First-principles data

β-ZrF4(100), reaction Zr(dmae)3* + F* → Zr vacancy + ZrF(dmae)3(g) (dmae = 2-dimethylaminoethoxide) at a top Zr atom (originally bonded to 6 F), 1.54 nm² cell by r2SCAN+rVV10 (remark: not checked against measurements; a state may be metastable) -> energy required for desorption of the etch product 4.20 eV
fivefold site of FeF$_3$(01$\bar{1}$2), reaction FeCl* + 2 F* → Fe vacancy + FeF2Cl(g) at a top Fe atom (originally bonded to 5 F), surface area of 1.33 nm² per cell by r2SCAN+rVV10 (remark: not checked against measurements; a state may be metastable) -> energy required for desorption of the etch product 4.69 eV
fivefold site of GaF$_3$(01$\bar{1}$2), reaction Ga(SCH3)2* + F* → Ga vacancy + GaF(SCH3)2(g) at a top Ga atom (originally bonded to 5 F), surface area of 2.01 nm² per cell by rev-vdW-DF2//r2SCAN+rVV10 (remark: not checked against measurements; a state may be metastable) -> energy required for desorption of the etch product 3.75 eV
fluorinated (110) face of rutile-phase SnO$_2$ carrying 9.3 fluorine atoms per square nanometer, reaction Sn(NH3)* + 4 F* → Sn vacancy + SnF4(NH3)(g) at a top Sn atom (originally bonded to 5 O and 1 F), surface area of 1.29 nm² per cell by ωB97M-V//r2SCAN+rVV10 (remark: not checked against measurements; a state may be metastable; sensitive to the slab's thickness) -> energy required for desorption of the etch product 5.72 eV
MgF2(110), reaction Mg(C2H5)* + F* → Mg vacancy + MgF(C2H5)(g) at a top Mg atom (originally bonded to 5 F), 1.58 nm² cell by HSE06-D3(BJ)//r2SCAN+rVV10 (remark: not checked against measurements) -> energy required for desorption of the etch product 4.55 eV
InF3(01-12), reaction In(CH3CN)* + 3 F* → In vacancy + InF3(CH3CN)(g) at a top In atom (originally bonded to 6 F), 1.17 nm² cell by r2SCAN+rVV10 (remark: not checked against measurements) -> energy required for desorption of the etch product 4.76 eV
AlF$_3$/α-AlF$_3$(01$\bar{1}$2) with one AlF$_3$ unit added, reaction Al(DME)* + 3 F* → AlF3(DME)(g) (DME = 1,2-dimethoxyethane) at the added Al atom (originally bonded to 5 F), surface area of 1.92 nm² per cell by HSE06-D3(BJ)//r2SCAN+rVV10 (remark: not checked against measurements; a state may be metastable) -> energy required for desorption of the etch product 3.52 eV
(110) ZnF$_2$, reaction Zn(dmae)2* → Zn vacancy + Zn(dmae)2(g) (dmae = 2-dimethylaminoethoxide) at a top Zn atom (originally bonded to 5 F), surface area of 1.65 nm² per cell by rev-vdW-DF2//r2SCAN+rVV10 (remark: not checked against measurements; a state may be metastable) -> energy required for desorption of the etch product 4.42 eV
fluorinated monoclinic HfO2(-111), with 18.3 F per nm², reaction Hf(HCOO)3* + F* → Hf vacancy + HfF(HCOO)3(g) at a top Hf atom (originally bonded to 6 F; already out on the surface, 6.3 Å from its lattice site), in a rebuilt form of the surface, 1.31 nm² cell by RPBE//r2SCAN+rVV10 (remark: not checked against measurements; includes a rearrangement of the surface; the surface has many rebuilt forms, and lower ones may exist; the surface is metastable, as it has a lower form) -> energy required for desorption of the etch product -0.17 eV
amorphous ZrF$_4$ model, reaction Zr(OCH3)4* → Zr vacancy + Zr(OCH3)4(g) at a top Zr atom (originally bonded to 6 F), surface area of 1.39 nm² per cell by r2SCAN+rVV10 (remark: not checked against measurements; a state may be metastable; one site of one small amorphous model) -> energy required for desorption of the etch product 3.67 eV
fluorinated α-Al$_2$O$_3$(0001) with 10.2 F/nm², reaction Al(PEt3)* + 3 F* → Al vacancy + AlF3(PEt3)(g) at a top Al atom (originally bonded to 3 F and 3 O), surface: rebuilt, cell area: 1.37 nm² by rev-vdW-DF2//r2SCAN+rVV10 (remark: not checked against measurements; the surface has many rebuilt forms, and lower ones may exist) -> energy required for desorption of the etch product 4.54 eV
(10$\bar{1}$0) LaCl$_3$, reaction La(CF3COO)2* + Cl* → La vacancy + LaCl(CF3COO)2(g) at a top La atom (originally bonded to 8 Cl), surface area of 1.96 nm² per cell by r2SCAN+rVV10 (remark: not checked against measurements) -> energy required for desorption of the etch product 5.11 eV